r2SCAN predicts that KCu(HSeO3)2Br [P2/c, no. 13] has an electron effective mass at 13° from [10−1] of 11 mₑ and an electron effective mass at 16° from [101] of 15 mₑ. r2SCAN gives La2Ag3ZnIn4 [P-4m2, no. 115] a theoretical band gap of 0.0 eV. HSE06 gives CaLa2Te4 [P2/m] a theoretical band gap of 1.3 eV. r2SCAN predicts that La8Zn2Ga [C2/m, no. 12] has a Fermi-level DOS projected onto La 5d orbitals (per eV per La atom) of 0.97, a Fermi-level DOS projected onto La 4f orbitals (per eV per La atom) of 0.12, a Fermi-level DOS projected onto Zn 3d orbitals (per eV per Zn atom) of 0.015, a Fermi-level DOS projected onto Ga 4s orbitals (per eV per Ga atom) of 0.043 and a Fermi-level DOS projected onto Ga 4p orbitals (per eV per Ga atom) of 0.33. r2SCAN gives Eu2Rh3Ga9 [Cmcm] a V_zz at the Eu nucleus of -1.79 ×10²¹ V/m², a europium electric field gradient (EFG) asymmetry parameter of 0.39, an abs(C_Q) for Eu of 39.1 MHz and a highest ν_NQR(Eu) of 11.4 MHz. r2SCAN predicts that Au4Ga3Sb3 [P3m1] has a Sb 5s orbital occupancy per atom of 1.8, a centre of gravity of the occupied Sb 5s states with respect to the Fermi energy of -9.30 eV, a Sb 5p orbital occupancy per atom of 3.3 and a centre of gravity of the occupied Sb 5p states with respect to the Fermi energy of -3.65 eV. r²SCAN+rVV10 gives Rb5InS4 [P21/m] a mean atoms-in-molecules (AIM) charge on Rb of 0.79 e, a mean atoms-in-molecules (AIM) charge on In of 1.27 e and a mean atoms-in-molecules (AIM) charge on S of -1.30 e. r2SCAN predicts that HfTiCu2 [Pmmn, no. 59] has a mean atoms-in-molecules (AIM) charge on Hf of 1.30 e, a mean atoms-in-molecules (AIM) charge on Ti of 1.12 e and a mean atoms-in-molecules (AIM) charge on Cu of -1.21 e.